First-principles data

formula & space group & theory & total magnetic moment per atom [μB/atom] \\
\hline
RbLuCuS3 & Cmcm & r2SCAN meta-GGA & 0.00 \\
orthorhombic GdNb$_{2}$N$_{4}$ & Cmcm & r2SCAN meta-GGA & 0.99 \\